Computed values

crystal, space group, case, functional, remark, result
Al(acac)(CH3)2 adsorbed on Pt(111), -, acac: acetylacetonate, r2SCAN+rVV10//rev-vdW-DF2, "the same calculation in rev-vdW-DF2 missed its lab check on binding energies; a bond is so stretched that an adsorbate may be little more than its pieces; some starts fell apart, so it may be short-lived", harmonic free energy of adsorption at 10 Pa (200 °C) -0.76 eV; harmonic free energy of adsorption at 10 Pa (300 °C) -0.43 eV; harmonic free energy of adsorption at 10 Pa (400 °C) -0.11 eV
perovskite BaZrO3 with 1 La for Ba and 1 Li for Ba in 8 formula units, -, "lowest arrangement found, stress-free, space group Pm, pseudocubic axes a ≤ b ≤ c", LDA, not checked against measurements; includes local shifts around the defects, mean polar displacement of Zr along a 0.000 Å; mean polar displacement of Zr along b 0.020 Å; mean polar displacement of Zr along c 0.035 Å
the reaction Ir(EtCp)(chd)* → Ir(cyclo[C(CHCH3)CHCHCHCH])(chd)* + H* on Ir(111) precovered with 5.6 NH per nm², -, "1.61 nm² cell, chd: 1,3-cyclohexadiene", harmonic transition-state theory on rev-vdW-DF2, "this method missed its lab check on clean surfaces' barriers; the barrier may be too high, as the path starts above the reactants' lowest state; counts from the reactant's rearranged layer; the top may be too high, as its layer is in a higher form than the reactant's; the search may have missed a lower arrangement of the layer; may be too fast, as any rise to the separated fragments isn't counted", "log10 of the reaction probability per collision from the gas (300 °C, if the layer doesn't block it) -9.7"
aqueous species Ti(C5H7O2)2(H2O)2²⁺, -, "octahedral, singlet, ligand bound by 4 carbonyl O; ligand, in any protonation state: acetylacetonate", ωB97M-V/SMD//B3LYP-D4 with 12 explicit outer waters, -, total intrinsic atomic orbital charge on the outer waters 0.47 e
4H-SiC, P63mc, "P on Si's site next to a vacancy of C, on the quasi-cubic site of C and the quasi-cubic site of Si, net spin 1 μB at charge +2 and 0 μB at charge +1, in a metastable form at charge +1", r2SCAN + one-dimensional multiphonon theory with HSE06 coupling, "other routes probably dominate; such values missed their lab check badly, and real capture can be far faster", direct multiphonon capture cross-section at 300 K (electron capture at charge +2) 2.5e-24 cm²; direct multiphonon capture cross-section at 300 K (hole capture at charge +1) 8.4e-22 cm²
zinc-blende GaP, F-43m, "Cl on P's site, neutral, Cl relaxed off the site, 1e20 defects/cm³, 300 K, relaxation-time approximation", HSE06 (partly with r2SCAN force constants) + T-matrix and Boltzmann transport, "the same calculation in r2SCAN missed its lab check; rough, as an atom is too loosely held to be harmonic", phonon frequency (below which 50% of the heat is carried) 1.0 THz; phonon mean free path (below which 50% of the heat is carried) 510 nm
amorphous ternary oxide containing indium and gallium in a mole ratio of 1 to 2, -, "Ga atom (bonded to 4 O; 1.98 Å from the defect) at an O vacancy (charge +2; the missing O was bonded to 3 Ga; nearest metals Ga at 2.0 Å, Ga at 2.1 Å, Ga at 2.2 Å, In at 3.2 Å and Ga at 3.7 Å)", LAK on r2SCAN geometries, such values missed their lab check; a learned potential made the glass; includes a lasting rearrangement of the glass, quadrupole coupling C_Q of ⁷¹Ga 33.5 MHz
free-standing (011) slab of polar orthorhombic (Pca21) Hf0.5Zr0.5O2 with 8 cation layers, -, "c is the polar axis, cation planes alternate between Hf and Zr, added ion pairs (H⁺ on the negative surface, OH⁻ on the positive), 3 per 1×2 cell of 75 Å²", LDA on r2SCAN+rVV10 geometries, not checked against measurements; it may have no barrier to the lower form; sensitive to the arrangement of H; only metastable, vacuum level at the polarization's positive face minus that at its negative face -0.22 eV
amorphous ternary oxide containing indium and zinc in a mole ratio of 1 to 2, -, "Zn atom (bonded to 4 O and 1 H; to 4 O without the defect; 1.74 Å from the defect) at an O vacancy with two H 4.1 and 4.2 Å away (charge 0; as two H on metals; the missing O was bonded to 4 In; the metals nearest to the vacant site are In at 2.3 Å, In at 2.6 Å, In at 2.6 Å, In at 2.8 Å and Zn at 3.0 Å)", LAK on r2SCAN geometries, such values missed their lab check; a learned potential made the glass, quadrupole coupling C_Q of ⁶⁷Zn -13.8 MHz
amorphous oxide with a metal composition of In:Ga:Zn = 1:3:2, -, "Ga atom (with a share of the trapped electrons; neighbours O at 1.84, 1.95 and 2.05 Å; nearest metal Zn at 2.45 Å; 1.38 Å from the defect) at an O vacancy (charge 0; the missing O was bonded to 1 Ga and 3 Zn; nearest metals Zn at 1.2 Å, Ga at 1.4 Å, Zn at 3.0 Å, Zn at 3.2 Å and Ga at 3.2 Å)", r2SCAN, such values missed their lab check; a learned potential made the glass; includes a lasting rearrangement of the glass, quadrupole coupling C_Q of ⁷¹Ga -30.0 MHz; field-gradient asymmetry η 0.46
adsorbate-free rutile-type TiO2(110), -, "reaction Ti(Me2amd)* + H(Me2amd)(g) → Ti(Me2amd)2* + H* (on O) (Me2amd = N,N'-dimethylacetamidinate) at a top Ti atom (originally bonded to 5 O), periodic surface cell, 1.15 nm² in area", HSE06-D3(BJ)//r2SCAN+rVV10, not checked against measurements; a state may be metastable; crowded by its periodic images; sensitive to the slab's thickness, reaction energy of the ligand's uptake -0.21 eV
amorphous ternary oxide containing indium and zinc in a mole ratio of 2 to 1, -, "O atom (bonded to 2 In and 2 Zn at 1.97 to 2.27 Å), non-defective cell, melt-quench realization 3", r2SCAN, such values missed their lab check; a learned potential made the glass, quadrupole coupling C_Q of ¹⁷O 3.85 MHz; field-gradient asymmetry η 0.83
Os (osmium), P63/mmc, bound vacancy–fluorine pair, RPBE on rescaled r2SCAN geometries, not checked against measurements, log10 of the vacancies per host atom needed to trap half of the F (100 °C) -71.7; log10 of the vacancies per host atom needed to trap half of the F (400 °C) -40.1; log10 of the vacancies per host atom needed to trap half of the F (800 °C) -25.4
copper at the coincidence-lattice interface of iridium (111) with the aluminum-terminated (0001) face of α-phase Al2O3, -, "one impurity atom per 0.77 nm², near-coincidence match of 3:1 surface cells, in-plane rotation 30°, misfit accommodated by straining Al2O3 -1.1% and -1.1%", PBEsol, "the same calculation in r2SCAN missed its lab check; an idealized interface, with no sites tried inside the Al2O3; the cell's two interfaces act on each other across the thin layer", Rice-Wang change in the work of separation per solute atom (negative if embrittling) (solute on the Ir fracture surface) -0.03 eV
dissociation of Mo(NH3)(PF3)2* into Mo(PF3)2* and NH3* on Mo/N-terminated β-Mo2N(001), -, -, harmonic transition-state theory on RPBE//rev-vdW-DF2, -, log10 of the forward rate constant in s⁻¹ (200 °C) 8.7; log10 of the forward rate constant in s⁻¹ (300 °C) 9.5; log10 of the forward rate constant in s⁻¹ (400 °C) 10.0
"Si0.5Ge0.5(100)-(2×1), with one H on each dimer atom", -, "recoil ejection of GeH from the surface, kick along the outward normal to the group GeH as a whole, which has 3 Ge-Si bonds to the surface and whose Ge lies 1.49 Å below the highest atom, 1.22 nm² cell at 0 K, one trajectory after a recoil of 9.832 eV", r2SCAN molecular dynamics, -, force pulling the GeH back (at 10.2 fs) 3.14 eV/Å; force pulling the GeH back (at 21.53 fs) 4.33 eV/Å; force pulling the GeH back (at 34.14 fs) 4.18 eV/Å; force pulling the GeH back (at 49.46 fs) 1.90 eV/Å; force pulling the GeH back (at 67.21 fs) 1.55 eV/Å; force pulling the GeH back (at 87.93 fs) 1.24 eV/Å
GaF3(01-12) at its fivefold site, -, "reaction Ga* + F* + NH3(g) → Ga(NH2)* + HF(g) at a top Ga atom (originally bonded to 5 F), periodic surface cell, 2.01 nm² in area", RPBE//r2SCAN+rVV10, not checked against measurements, reaction energy of the ligand's uptake -0.26 eV
trifluoroacetylacetone (enol) adsorbed on bare monoclinic HfO2(-111), -, "coverage 0.76 per nm², intact", HSE06-D3//r2SCAN+rVV10, "not checked against measurements; at best metastable, as a reacted form is lower in r2SCAN+rVV10", adsorption energy (negative if bound) -2.30 eV
hydroxylated (-111) face of monoclinic-phase ZrO2 bearing 4.5 bridging OH groups per square nanometer, -, "Cl atom (bonded to Zr of the surface) of intact adsorbed Si2Cl6, θ = 0.75 nm⁻²", HSE06 ΔSCF on r2SCAN+rVV10 geometries, "not checked against measurements; partly dissociated, with a bond stretched by over 18%; a bond of the surface opens", core-level Cl 2p3/2 binding-energy shift (relative to Cl bonded to Si in gaseous Si2Cl6) -3.32 eV
splitting of AlH3(N(CH3)3)* into AlH3* and N(CH3)3* on the Rh(111) surface precovered with 9.9 F per nm², -, slab area 1.01 × 10⁻¹⁴ cm² per cell, harmonic transition-state theory on r2SCAN+rVV10//rev-vdW-DF2, "the same calculation in rev-vdW-DF2 missed its lab check on clean surfaces' barriers; an adsorbed state may be short-lived; it may split as it lands; the energy of spin polarization is rev-vdW-DF2's; the slab's lower magnetic state isn't used; may be too fast, as any rise to the separated fragments isn't counted", log10 of the forward rate constant in s⁻¹ (200 °C) -12.2; log10 of the forward rate constant in s⁻¹ (300 °C) -7.6; log10 of the forward rate constant in s⁻¹ (400 °C) -4.4
tungsten cluster (n = 4) on a bare monoclinic-phase WO3(001) substrate, -, no reaction with the surface, PBEsol, the same calculation in r2SCAN+rVV10 missed its lab check; may include a change of the surface itself; an atom lies within the surface; rests on an intact structure that is metastable against reacting with the surface, energy of the heaped or upright form less the flat-lying form 0.42 eV
InGaZnO4 (IGZO), P2/m, "point defect W_In, Ga and Zn ordered in rows, charge +1, spin 1, on the In site with 6 O at a mean 2.19 Å, about C2h symmetry, nucleus: In with 6 O at 2.14 to 2.24 Å, 3.33 Å from the atom with the most spin, mean of 4 alike", DD-PBE0 on HSE06 geometries, sensitive to the k-mesh; the isotropic part lacks core polarization, isotropic ¹¹⁵In hyperfine coupling a 233 MHz; axial ¹¹⁵In hyperfine coupling b (A∥ = a + 2b) 2.66 MHz
reaction O2* → 2 O* on Si-terminated HfSi(210) (axes b < c < a), -, -, rev-vdW-DF2, this method missed its lab check; it probably has a faster way to split; the saddle is mainly another motion than the bond's breaking, activation barrier from the adsorbed reactant 0.07 eV; energy of the transition state relative to the gas-phase reactant -2.79 eV
amorphous In-Ga oxide (In:Ga = 1:1), -, "Ga atom (bonded to 4 O; 2.34 Å from the defect) at an O vacancy (charge +2; the missing O was bonded to 3 Ga; nearest metals Ga at 2.0 Å, Ga at 2.2 Å, Ga at 2.3 Å, Ga at 3.2 Å and In at 3.5 Å)", LAK on r2SCAN geometries, such values missed their lab check; a learned potential made the glass, quadrupole coupling C_Q of ⁷¹Ga 28.3 MHz